DFT results

r²SCAN predicts that manganese diffusing interstitially in ferroelectric orthorhombic HfO2 (path: the lowest for long-range travel along one line, charge 0) (remark: a change of spin could lower the barrier; a rival form or path lies close; the supercell may bias an open shell's anisotropy; it may have changed its form; not checked against measurements) has a migration barrier E_m (ε_biaxial = -2%, (001) plane) of 2.450 eV.